Formula  Space group  System  Theory  Remark  Result
4H-SiC substrate with its polar faces covered by nitrided SiO2  -  O atom (bonded to 1 H at 1.02 Å and 1 Si at 1.58 Å with an angle of 109°; bonded to the added H; 1.3 Å into the amorphous SiO2 from the interface at the C face (000-1) of 4H-SiC) at interstitial H (charge -1; 0.5 Å into the amorphous SiO2 from the interface at the C face (000-1) of 4H-SiC) in a stack  r2SCAN ΔSCF on HSE06 geometries  atoms' shifts narrowly missed their lab check; one small model of the interface; its carriers may lie in a trap of the stack's own; the H stays a proton, with its electrons on the stack's own atoms  core-level O 1s binding-energy shift (relative to the mean line inside the amorphous SiO2 without the defect) -2.38 eV
amorphous InGaZnO_x (In/Ga/Zn molar ratio 3/1/1)  -  In atom (with a share of the trapped electrons; neighbours O at 2.11, 2.27 and 2.28 Å; nearest metal In at 2.94 Å; 2.64 Å from the defect) at an O vacancy holding one H (charge -1; as H on metal; the missing O was bonded to 2 In and 2 Zn; nearest metals Zn at 1.7 Å, In at 2.2 Å, Zn at 2.3 Å, In at 2.6 Å and Zn at 3.7 Å)  LAK ΔSCF on r2SCAN geometries  not checked against measurements; a learned potential made the glass; it may ionize in a larger cell; metals trap two of the electrons, and in HSE06 such forms are almost never as stable as charge +1; without the cell's charged background, about 0.2 eV higher per unit of positive charge  core-level In 3d binding-energy shift (relative to its element's mean in the defect-free film) -0.52 eV
amorphous InGaZnO_x (In/Ga/Zn molar ratio 2/1/1)  -  Ga atom (bonded to 4 O; to 5 O without the defect; 2.50 Å from the defect) at an O vacancy (charge +2; the missing O was bonded to 2 In and 1 Ga; nearest metals In at 2.0 Å, In at 2.3 Å, Ga at 2.5 Å, In at 3.1 Å and In at 3.4 Å)  HSE06 on r2SCAN geometries  such values missed their lab check; a learned potential made the glass; includes a lasting rearrangement of the glass  quadrupole coupling C_Q of ⁷¹Ga -16.7 MHz
magnesium-doped Hf0.75Zr0.25O2 in the polar Pca2_1 phase, Mg on 6.25% of cation sites with compensating V_O on 3.12% of O sites  -  stress-free, one Hf23Zr7Mg2O62 SQS, monodomain, 1 = long axis, 3 = polarization direction with fluorite as the nonpolar reference  LDA  not checked against measurements  piezoelectric constant d33 -1.7 pm/V; piezoelectric constant d31 0.5 pm/V; piezoelectric constant d32 -2.2 pm/V; piezoelectric constant d15 1.0 pm/V; piezoelectric constant d24 9.9 pm/V; piezoelectric constant d33,f of a clamped film (along c) -2.31 pm/V
single H2S molecule on suspended graphene with one H-terminated nanopore (ten atoms of two adjacent rings missing, one H on each of 8 rim atoms)  -  -  transition-state theory on HSE06-D3(BJ) on r2SCAN+rVV10 geometries  not checked against measurements; a lower path may be missing; rough, by a factor of ten or more; no tunnelling  log10 of the rate of crossing the barrier through the sheet in s⁻¹ (per opening, from the gas at 1 bar, 25 °C) -3.4; log10 of the rate of crossing the barrier through the sheet in s⁻¹ (per opening, from the gas at 1 bar, 400 °C) 1.5
S diffusion along the [1-210] symmetric tilt boundary with a (20-21) boundary plane in hcp Ru  -  -  PBEsol  the same calculation in r2SCAN missed its lab check  activation energy including any defect formation (along [1-210]) 2.24 eV; activation energy including any defect formation (along [10-1-4]) 4.44 eV; activation energy in the easiest direction minus the bulk's -1.00 eV; activation energy in the easiest direction minus the bulk's, plus the segregation energy -2.59 eV
hexagonal La2O3  P-3m1  Al on La's site next to Al on La's site, charge 0, Ci but nearly C2h symmetry  r2SCAN  -  mean distance from Al to 3 O neighbours (for the other of the defect's two Al) 1.783 Å; mean distance from Al to 3 O neighbours (for one of the defect's two Al) 1.783 Å; net spin moment 0 μB
TiO2 in the rutile structure with Ti partially replaced by Be and W (1 and 1, respectively, in 16 formula units)  -  most stable configuration found, fully relaxed cell, P1 symmetry, parent rutile axes a ≤ b, monodomain response at 0 K and fixed strain  PBEsol  the same calculation in r2SCAN+rVV10 missed its lab check; the rutile cell is partly reconstructed; the rutile cell can't hold a distortion that may lower it; the cell is polar, so this may be a frozen ferroelectric's response; undoped rutile TiO2 comes out much too soft  mean static permittivity 166; static permittivity along a 112; static permittivity along b 135; static permittivity along c 249